First-principles data

With r2SCAN meta-GGA, we obtain for the (010) face of orthorhombic Al$_2$Co$_3$Ti in Cmmm (6.1 Å thick film) a density of states within about 0.2 eV of the Fermi energy of 0.537 states/eV per atom, a spin polarization near the Fermi level of -23.92 % and a largest single-site spin moment (m$_{max}$) of 0.913 μB.

Calculations on a two-dimensional crystal of monoclinic SnZrTe$_4$ in P2/m (2L) with DFT-LDA (remark: doubtful: the cells may differ in a second way, such as a distortion that only some of them made, so their differences needn't come from the stated change) yield a density of states within about 0.2 eV of the Fermi energy of 0.370 states/eV per atom.

With PBEsol+SOC, we obtain for cubic AlCo$_3$ in Fm$\bar{3}$m a density of states within about 0.2 eV of the Fermi energy of 1.201 states/eV per atom, a largest single-site spin moment (m$_{max}$) of 1.649 μB and a largest orbital moment magnitude on any atom of 0.091 μB.

With r2SCAN+rVV10, we obtain for the (0001) surface of Cu3In2 in P-3m1 (16.1 Å film) a density of states within about 0.2 eV of the Fermi energy of 0.333 states/eV per atom.

With r2SCAN meta-GGA, we obtain for the (101) face of tetragonal Al$_5$PdCo$_4$ in P4/mmm (8.3 Å thick film) a density of states within about 0.2 eV of the Fermi energy of 0.357 states/eV per atom, a spin polarization near the Fermi level of 20.62 % and a largest single-site spin moment (m$_{max}$) of 1.769 μB.

Calculations on the (0001) face of hexagonal Sn$_3$Cu$_2$ in P6$_3$/mmc (18.8 Å thick film) with BEEF-vdW yield a density of states within about 0.2 eV of the Fermi energy of 0.388 states/eV per atom.

Calculations on the (0001) face of rhombohedral Co$_9$NbTa$_2$ in R$\bar{3}$m (6.2 Å thick film) with r2SCAN meta-GGA yield a density of states within about 0.2 eV of the Fermi energy of 0.759 states/eV per atom, a spin polarization near the Fermi level of -31.56 % and a largest single-site spin moment (m$_{max}$) of 1.333 μB.

With r2SCAN meta-GGA, we obtain for the (110) face of cubic WVNb$_2$ in Fm$\bar{3}$m (6.7 Å thick film) a density of states within about 0.2 eV of the Fermi energy of 1.212 states/eV per atom.

With HSE06 hybrid DFT, we obtain for the (100) face of tetragonal Ni$_2$PtTi$_2$ in P4/mbm (10.1 Å thick film) a density of states within about 0.2 eV of the Fermi energy of 0.376 states/eV per atom.

Calculations on the (101) surface of Ru4CuAl5 in P4/m (11.0 Å film) with r2SCAN+SOC yield a density of states within about 0.2 eV of the Fermi energy of 0.388 states/eV per atom.

Calculations on the (110) face of monoclinic In$_3$Se$_4$ in C2/m (11.4 Å thick film) with HISS yield a density of states within about 0.2 eV of the Fermi energy of 0.205 states/eV per atom.

With DFT-LDA, we obtain for the (001) face of monoclinic BiIn$_4$ in C2/m (16.5 Å thick film) (remark: doubtful) a density of states within about 0.2 eV of the Fermi energy of 0.457 states/eV per atom.